Calculations on an O vacancy with added H near the interface of amorphous Al2O3 on amorphous InGa3Zn2O8 (1.1 Å into the amorphous InGa3Zn2O8 from interface 1) with HSE06 (remark: one site in one model; one charge is only metastable; the passivant doesn't stay bonded at the defect; includes a wider rearrangement of the stack; an unsure charge correction; this method missed its lab check) yield a transition level above valence band of amorphous InGa3Zn2O8 (+3/+2) of 4.16 eV.